PET-OMat-S (machine-learned potential) predicts that tetragonal Na2K2SSe (No. 99) has a second-order elastic constant C44 of 11.79 GPa, a Poisson's ratio (Hill) of 0.256, a longitudinal acoustic velocity (polycrystalline average) of 4.051 km/s, an aggregate shear-wave velocity VS of 2.320 km/s and a Debye temperature derived from elastic moduli of 252.2 K.
MACE-MPA-0 (machine-learned potential) gives tetragonal ZnCuY2As2O2 (No. 115) a second-order elastic constant C44 of 28.38 GPa, a Poisson's ratio (Hill) of 0.324, a longitudinal acoustic velocity (polycrystalline average) of 4.867 km/s, an aggregate shear-wave velocity VS of 2.483 km/s and a Debye temperature derived from elastic moduli of 323.9 K.
HSE06 predicts that trigonal Au2CaBaP2 (No. 164) has a second-order elastic constant C44 of 32.98 GPa, a Poisson's ratio (Hill) of 0.255, a longitudinal acoustic velocity (polycrystalline average) of 4.017 km/s, an aggregate shear-wave velocity VS of 2.303 km/s and a Debye temperature derived from elastic moduli of 267.4 K.
PET-MAD-S 1.6 (machine-learned potential) predicts that Ga4BSb5 (I-4) has a second-order elastic constant C44 of 48.96 GPa, a Poisson's ratio (Hill) of 0.227, an empirically estimated Vickers hardness of 5.776 GPa, a longitudinal acoustic velocity (polycrystalline average) of 4.364 km/s, an aggregate shear-wave velocity VS of 2.594 km/s and a Debye temperature derived from elastic moduli of 287.8 K.
PET-OMAD-S (machine-learned potential) predicts that Ge2SSe (R-3m) has a second-order elastic constant C44 of 58.73 GPa, a Poisson's ratio (Hill) of 0.274, a longitudinal acoustic velocity (polycrystalline average) of 4.620 km/s, an aggregate shear-wave velocity VS of 2.579 km/s and a Debye temperature derived from elastic moduli of 313.6 K.
PET-OMat-S (machine-learned potential) gives tetragonal In2Mg6Sr (No. 123) a second-order elastic constant C44 of 21.89 GPa, a maximum phonon frequency at Γ (simulation cell) of 230.8 cm⁻¹, a Poisson's ratio (Hill) of 0.310, a longitudinal acoustic velocity (polycrystalline average) of 4.024 km/s, an aggregate shear-wave velocity VS of 2.112 km/s and a Debye temperature derived from elastic moduli of 236.7 K.
PET-OMat-S (machine-learned potential) predicts that rhombohedral Zn3Ni3Si (No. 166) has a second-order elastic constant C44 of 43.53 GPa, a Poisson's ratio (Hill) of 0.357, a longitudinal acoustic velocity (polycrystalline average) of 5.173 km/s, an aggregate shear-wave velocity VS of 2.437 km/s and a Debye temperature derived from elastic moduli of 347.1 K.
PET-OMAD-S (machine-learned potential) gives magnesite (MgCO3) (No. 167) (external pressure of 15 GPa) a second-order elastic constant C44 of 80.49 GPa, a Poisson's ratio (Hill) of 0.287, a longitudinal acoustic velocity (polycrystalline average) of 9.428 km/s, an aggregate shear-wave velocity VS of 5.156 km/s and a Debye temperature derived from elastic moduli of 843.7 K. As measured, MgCO3 (R-3c) at ambient pressure has a Debye temperature of 746.8 K (single crystal, 298 K, from elastic constants, Hill average from single-crystal elastic constants, ultrasonic pulse). As measured, MgCO3 (calcite type, R-3c) at ambient pressure has a longitudinal speed of sound of 8.241 km/s (298 K, Hill average from measured single-crystal stiffnesses, ultrasonic pulse) and a transverse speed of sound of 4.751 km/s (298 K, Hill average of single-crystal stiffnesses, ultrasonic pulse). As measured, MgCO3 (magnesite, R-3c) at ambient pressure has a C44 of 54.8 GPa and a Poisson's ratio of 0.247.
SevenNet-0 (machine-learned potential) gives trigonal GaB2P3 (No. 156) a second-order elastic constant C44 of 43.51 GPa, a Poisson's ratio (Hill) of 0.326, an empirically estimated Vickers hardness of 7.075 GPa, a longitudinal acoustic velocity (polycrystalline average) of 7.101 km/s, an aggregate shear-wave velocity VS of 3.605 km/s and a Debye temperature derived from elastic moduli of 497.4 K.
PET-OMAD-S (machine-learned potential) predicts that rhombohedral Al3InAsSb3 (No. 160) has a second-order elastic constant C44 of 21.58 GPa, a Poisson's ratio (Hill) of 0.291, an empirically estimated Vickers hardness of 3.697 GPa, a longitudinal acoustic velocity (polycrystalline average) of 4.257 km/s, an aggregate shear-wave velocity VS of 2.309 km/s and a Debye temperature derived from elastic moduli of 250.4 K.
PET-OMat-S (machine-learned potential) predicts that trigonal MgRbSbBr6 (No. 149) has a second-order elastic constant C44 of 4.38 GPa, a Poisson's ratio (Hill) of 0.323, a longitudinal acoustic velocity (polycrystalline average) of 2.300 km/s, an aggregate shear-wave velocity VS of 1.177 km/s and a Debye temperature derived from elastic moduli of 116.1 K.
r2SCAN gives rhombohedral AgYNa2I6 (No. 146) a second-order elastic constant C44 of 4.37 GPa, a Poisson's ratio (Hill) of 0.321, a longitudinal acoustic velocity (polycrystalline average) of 2.126 km/s, an aggregate shear-wave velocity VS of 1.091 km/s and a Debye temperature derived from elastic moduli of 107.0 K.
PBEsol predicts that Ga7P2As3Sb2 (R3m) has a second-order elastic constant C44 of 35.11 GPa, a Poisson's ratio (Hill) of 0.255, an empirically estimated Vickers hardness of 5.799 GPa, a longitudinal acoustic velocity (polycrystalline average) of 4.768 km/s, an aggregate shear-wave velocity VS of 2.736 km/s and a Debye temperature derived from elastic moduli of 315.7 K.
SevenNet-l3i5 (machine-learned potential) predicts that tetragonal In2AgSrGe (No. 107) has a second-order elastic constant C44 of 8.34 GPa, a Poisson's ratio (Hill) of 0.402, a longitudinal acoustic velocity (polycrystalline average) of 2.982 km/s, an aggregate shear-wave velocity VS of 1.208 km/s and a Debye temperature derived from elastic moduli of 137.8 K.
MACE-MPA-0 (machine-learned potential) predicts that rhombohedral CuCo3Ca2 (No. 166) has a second-order elastic constant C44 of 32.41 GPa, a Poisson's ratio (Hill) of 0.312, a longitudinal acoustic velocity (polycrystalline average) of 4.837 km/s, an aggregate shear-wave velocity VS of 2.527 km/s and a Debye temperature derived from elastic moduli of 334.2 K.
PET-OMat-S (machine-learned potential) predicts that rhombohedral LiGeP (No. 160) has a second-order elastic constant C44 of 24.11 GPa, a Poisson's ratio (Hill) of 0.141, a longitudinal acoustic velocity (polycrystalline average) of 4.908 km/s, an aggregate shear-wave velocity VS of 3.174 km/s and a Debye temperature derived from elastic moduli of 390.2 K.